{"compound": "α-cristobalite SiO2(101) with 4.9 Si-H per nm²", "system": "etch step (*O)3SiH + HF(g) → (*O)2SiHF + *OH (HF breaking the Si-O back bond), 1.63 nm² cell", "method": "HSE06-D3(BJ)//r2SCAN+rVV10 with a CCSD(T) cluster correction", "remark": "r2SCAN+rVV10 missed its lab check on barriers", "E_act (adsorbed reactants → TS) [eV]": 1.32, "transition state energy ETS referenced to the free reactants [eV]": 1.06, "Ea,rev [eV]": 0.92}
{"compound": "otherwise H-covered Si(001)-2×1 with rebonded SB steps", "system": "reaction AsH3(g) → AsH2* + H* (dissociative adsorption) at the two atoms of the upper terrace's last dimer (bare Si and bare Si), 4.73 nm² cell", "method": "HSE06-D3(BJ)//r2SCAN+rVV10 with a ωB97M-V cluster correction", "remark": "r2SCAN+rVV10 missed its lab check on barriers", "barrier height referenced to the adsorbed state [eV]": 0.66, "relative energy of the transition state (zero = separated reactants) [eV]": -0.07, "Ea,rev [eV]": 2.54}
{"compound": "otherwise H-covered Si(001)-2×1", "system": "reaction Ge2H6(g) → GeH3* + GeH3* (dissociative adsorption; GeH3 goes to the Ge atom and GeH3 to the Si atom) at neighbouring atoms of two dimers in one row (bare Si and bare Ge), 2.36 nm² cell", "method": "RPBE//r2SCAN+rVV10", "remark": "r2SCAN+rVV10 missed its lab check on barriers", "barrier height referenced to the adsorbed state [eV]": 0.82, "relative energy of the transition state (zero = separated reactants) [eV]": 0.71, "Ea,rev [eV]": 2.56}
{"compound": "H-covered GaP(001)-2×2", "system": "reaction SiH4(g) + H* → SiH3* + H2(g) (exchange with a surface group; the molecule's H atom bonds to the surface group's H atom, and the rest of the molecule stays on the surface) at a surface P atom, 1.18 nm² periodic cell with one H atom on every dimer", "method": "r2SCAN+rVV10", "remark": "not checked against measurements", "barrier height referenced to the adsorbed state [eV]": 1.40, "relative energy of the transition state (zero = separated reactants) [eV]": 1.15, "backward barrier from the adsorbed products [eV]": 0.79, "energetic span of the reaction path, desorption included (largest rise from any state to a later one) [eV]": 1.40}
{"compound": "Si(001)-(2×1), otherwise clean, 1 subsurface C atom under the site", "system": "reaction SiH2Cl* → SiHCl* + H* (decomposition of an adsorbed fragment; the group's H moves to a surface Si atom that is three or more bonds from its site, and its Si atom bonds to a surface Si atom that is two bonds from its site) at the two atoms of one dimer (Si-SiH2Cl and Si-Cl), slab model with a 2.36 nm² lateral cell", "method": "HSE06-D3(BJ)//r2SCAN+rVV10", "remark": "r2SCAN+rVV10 missed its lab check on barriers", "activation energy [eV]": 1.09}
{"compound": "a-HfO2 with a surface OH coverage of 6.7 per nm²", "system": "reaction O-[C5H13O2Si]* + Hf(OtBu)4 → O-Hf(OtBu)3* + [C5H13O2Si]OtBu* (Hf(OtBu)4 = tetrakis(tert-butoxo)hafnium) at a full inhibitor layer of trimethoxy(propyl)silane (bound by Si(nPr)(OMe)3 + H* → SiC5H13O2* + CH4O; 2.5 per nm²), less one molecule per cell,, 1.19 nm² of surface per supercell", "method": "ωB97M-V//r2SCAN+rVV10", "remark": "not checked against measurements; an unconfirmed saddle; crowded by its periodic images; one patch of a glass that a learned potential made", "surface reaction barrier starting from the adsorbed state [eV]": 1.40}